{"compound": "SiO2(101) (α-cristobalite, 4.9 single silanols/nm²)", "system": "reaction O-Si(OMe)3* + H2O → O-Si(OH)(OMe)2* + MeOH (co-reactant's ligand exchange; following O-H* + Si(OMe)4 → O-Si(OMe)3* + MeOH; the grafted Si is bonded to one O of the surface), A_cell = 1.63 nm²", "method": "transition-state theory on HSE06-D3(BJ)//r2SCAN+rVV10 with a CCSD(T) cluster correction", "remark": "r2SCAN+rVV10 missed its lab check on barriers; a higher saddle may lie on the way", "log10 of the reaction rate per free site (s⁻¹) from the gas phase at 1 Torr and 100 °C": -9.3, "log10 of the reaction rate per free site (s⁻¹) from the gas phase at 1 Torr and 200 °C": -7.4, "log10 of the reaction rate per free site (s⁻¹) from the gas phase at 1 Torr and 300 °C": -6.1, "log10 of the reaction rate per free site (s⁻¹) from the gas phase at 1 Torr and 400 °C": -5.2, "log10(kf/s⁻¹) at 100 °C starting from the adsorbed pre-reaction complex": -7.7, "log10(kf/s⁻¹) at 200 °C starting from the adsorbed pre-reaction complex": -3.9}